compound  space group  system  theory  remark  result  measured
WMo₂  No. 69  (001) face, 6.7 Å film  DFT-PBEsol  -  density of states within about 0.2 eV of the Fermi level 0.969 states/eV per atom  -
Fe₃Ga  -  (111)-oriented film, about 8 Å thick, with Mn for the outermost Fe  r²SCAN+rVV10  -  magnetic moment 2.36 μB/atom  -
BaSnO3  Cmmm  neutral O vacancy (site 1 of 2), under -1.2% of biaxial strain in the (110) plane, 30-atom cell, from the pure elements  DFT-PBE  -  formation energy 3.70 eV  -
ZrHf₂O₆  No. 21  -  MACE-MPA-0 (machine-learned potential)  -  volume 25.5 Å³/atom  -
wurtzite indium(III) antimonide  No. 186  (101̄0) face, 15.9 Å film  DFT-PBEsol  -  ionization potential 4.51 eV  InSb (F-43m): ionisation energy = 4.77 eV (photothreshold)
ordered Cd₀.₇₅Mg₀.₂₅Se  No. 166  neutral V_Cd center (site 1 of 2), 32-atom cell  DFT (r2SCAN)  -  mean outward shift of the defect site's first shell of neighbours 0.045 Å; largest shift of a host atom 0.103 Å  -
ZrO₂ (zirconium dioxide)  No. 12  -  DFT-PBEsol  -  lattice constant a 13.22 Å; lattice constant b 3.976 Å; lattice constant c 7.030 Å  -
Al₃P₂As  No. 156  neutral V_Al center (next to 4 P), 24-atom cell, from the pure elements  SevenNet-0 (machine-learned potential)  -  formation energy 3.38 eV  -
Sc₂O₃ (scandia)  No. 167  (0001) face, 9.4 Å film  DFT (LDA)  doubtful: it includes the strain energy of another functional's geometry  surface energy 1.43 J/m2  -
MgAg₂  No. 71  -  PBE+SOC  doubtful: it includes the strain energy of another functional's geometry  formation energy -0.14 eV/atom  -
Fe3Ni  -  (111) film, about 8 Å thick, with Pt for the outermost Fe  DFT-PBEsol  -  magnetic moment 1.29 μB/atom  -
ordered WS₁.₅Se₀.₅  No. 8  freestanding sheet, 2 layers  DFT-PBE  doubtful: it includes the strain energy of another functional's geometry  cleavage energy -0.10 J/m2  -
MoIr₃  No. 221  neutral Oᵢ center, 32-atom cell, Ir-rich  DFT-PBEsol  -  formation energy 2.06 eV  -
La₃Ti₂AlO₉  No. 164  -  DFT-PBE  -  formation energy -3.21 eV/atom  -
NbP (niobium phosphide)  No. 109  (110) face, 5.9 Å film  DFT (LDA)  -  work function 4.09 eV  -
ordered Ta₀.₅Nb₀.₅  No. 221  (110) face, 11.6 Å film  RPBE  -  work function 4.68 eV  -
TaS2  R-3m  Se substituting for S (site 1 of 2), 1 in 16  DFT (LDA)  -  density of states within about 0.4 eV of the Fermi level 0.447 states/eV per atom  -
Fe₂Co₂PtNi  No. 123  -  EAM (force field)  -  lowest optical phonon at the zone centre (negative if imaginary) 109.2 cm⁻¹  -
MgGeN2  P3m1  (11-20) surface, 6.5 Å film  DFT-PBE  -  electron affinity 4.09 eV  -
ordered Sn₀.₅Si₀.₅O₂  No. 65  (010) face, 13.0 Å film  DFT-PBEsol  -  ionization potential 7.35 eV  -
In₆PN₅  No. 157  (101̄0) face, 10.9 Å film  MACE-MPA-0 (machine-learned potential)  -  surface energy 1.11 J/m2  -
ordered Zr₀.₅Ti₀.₅Si  No. 11  (100) face, 10.3 Å film  DFT-PBEsol  -  work function 3.65 eV  -
LaMn₂Ge₂  No. 139  -  DFT-PBEsol  -  magnetic moment 0.74 μB/atom  saturation moment per atom = 0.6 μB (ThCr2Si2 type, powder, 4.2 K, at 20 kOe, Faraday method)
TiCrC₂  No. 166  -  DFT-PBEsol  -  formation energy -0.44 eV/atom  -